{"compound": "H3PO4-mediated Si–O bond hydrolysis in Si(OSiH3)2(OH)–OSiH3 (SiO2 cluster model) in water", "system": "3 further explicit waters, etchant at 1 mol/L, associative path", "method": "PBE0-D3(BJ)/SMD//B3LYP-D4", "remark": "this method missed its lab check", "G_rel of the reactant complex (RC) at 25 °C, with the infinitely separated reactants set to zero [kJ mol⁻¹]": 32.6}
{"compound": "OH⁻-driven scission of the Hf–O bond of Hf(OH)3–OZr(OH)3, a cluster model of doped or mixed HfO2, in aqueous solution", "system": "3 further explicit waters, etchant at 1 mol/L, hydrolysis", "method": "LC-ωPBE-D3(BJ)/SMD//B3LYP-D4", "remark": "this method missed its lab check; includes the metal's uptake of water; the metal may hold too few waters; forms with a further bridge, which can be much lower, were left out", "G_rel of the reactant complex (RC) at 25 °C, with the infinitely separated reactants set to zero [kJ mol⁻¹]": -128.3, "free energy barrier to Hf–O bond breaking measured from the isolated reactants at 25 °C [kJ mol⁻¹]": -65.9}